## CrPdGeO6 (space group P42nm, no. 102)
r2SCAN and PBEsol+U results
remark: signs depend on the cell's orientation
piezoelectric constant e15: -0.06 C/m²
piezoelectric constant e31: -0.08 C/m²
piezoelectric constant e33: 0.21 C/m²

## Nb2Si2O12S (space group Cc, no. 9)
r²SCAN results
remark: signs depend on the cell's orientation
piezoelectric constant e11: 0.29 C/m²
piezoelectric constant e12: 0.07 C/m²
piezoelectric constant e13: 0.01 C/m²
piezoelectric constant e15: -0.02 C/m²
piezoelectric constant e24: 0.19 C/m²
piezoelectric constant e26: 0.07 C/m²

## BaFe2P2O8 (space group P1, no. 1)
r2SCAN+U and HSE06 results
remark: signs depend on the cell's orientation
piezoelectric constant e21: -0.04 C/m²
piezoelectric constant e22: -0.03 C/m²
piezoelectric constant e23: -0.05 C/m²
piezoelectric constant e24: -0.22 C/m²
piezoelectric constant e25: -0.03 C/m²
piezoelectric constant e26: 0.21 C/m²

## BaSrMgSi2O7 (space group P21)
r²SCAN results
remark: signs depend on the cell's orientation
piezoelectric constant e34: -0.02 C/m²
piezoelectric constant e36: 0.07 C/m²

## RuMgLaSrO6 (space group Pc, no. 7)
r2SCAN and HSE06 results
remark: signs depend on the cell's orientation
piezoelectric constant e11: -0.18 C/m²
piezoelectric constant e12: -0.06 C/m²
piezoelectric constant e13: -0.02 C/m²
piezoelectric constant e15: -0.23 C/m²
piezoelectric constant e24: 0.18 C/m²
piezoelectric constant e26: -0.08 C/m²

## weberite-type NbGd3O7 (space group C2221, no. 20)
PBEsol results
remark: signs depend on the cell's orientation
piezoelectric constant e14: -0.15 C/m²
piezoelectric constant e25: 0.07 C/m²
piezoelectric constant e36: -0.57 C/m²

## Al5CuSe8 (space group C2, no. 5)
r²SCAN results
remark: signs depend on the cell's orientation
piezoelectric constant e14: 0.01 C/m²
piezoelectric constant e16: 0.06 C/m²
piezoelectric constant e21: 0.08 C/m²
piezoelectric constant e22: -0.03 C/m²
piezoelectric constant e23: -0.08 C/m²
piezoelectric constant e25: -0.01 C/m²

## Sn2CaSrO6 (space group Pmc21, no. 26)
r²SCAN results
remark: signs depend on the cell's orientation
piezoelectric constant e15: -0.21 C/m²
piezoelectric constant e24: -0.19 C/m²
piezoelectric constant e31: -0.04 C/m²
piezoelectric constant e32: 0.01 C/m²
piezoelectric constant e33: 0.00 C/m²

## BaPdI4O12 (space group P1, no. 1)
r²SCAN results
remark: signs depend on the cell's orientation
piezoelectric constant e21: -0.03 C/m²
piezoelectric constant e22: -0.07 C/m²
piezoelectric constant e23: -0.39 C/m²
piezoelectric constant e24: 0.27 C/m²
piezoelectric constant e25: 0.22 C/m²
piezoelectric constant e26: -0.31 C/m²

## AlInCu2Se2S2 (space group C2, no. 5)
r²SCAN results
remark: signs depend on the cell's orientation
piezoelectric constant e34: 0.15 C/m²
piezoelectric constant e36: -0.03 C/m²

## SnZnAsP (space group Cc, no. 9)
r²SCAN results
remark: signs depend on the cell's orientation
piezoelectric constant e31: 0.06 C/m²
piezoelectric constant e32: -0.05 C/m²
piezoelectric constant e33: 0.00 C/m²
piezoelectric constant e35: -0.01 C/m²

## NbMnLaSrO6 (space group Pc, no. 7)
r2SCAN+U and HSE06 results
remark: signs depend on the cell's orientation
piezoelectric constant e11: -0.30 C/m²
piezoelectric constant e12: -0.08 C/m²
piezoelectric constant e13: -0.07 C/m²
piezoelectric constant e15: 0.21 C/m²
piezoelectric constant e24: -0.40 C/m²
piezoelectric constant e26: -0.19 C/m²